Simulation summary

With r²SCAN, we obtain for Co_Al substitution at the Σ3 (112)[1-10] STGB in CsCl-type NiAl (1.24 solute atoms per nm²) a minimum Co-Ni distance of 2.44 Å, a minimum Co-Al distance of 2.44 Å, a change in grain boundary normal expansion with respect to the clean boundary of -0.01 Å and a m_Co, magnetic moment of the Co solute of 1.87 Bohr magnetons.